Calculated properties

Task: estimate the r²SCAN result for SrCuAuSn2 (P1).
Answer: calculated band gap 0.00 eV

Q: What does HISS give for the (10-10) surface of CaZnGe (P-62m) (6.0 Å film)?
A: The calculated band gap is 0.00 eV.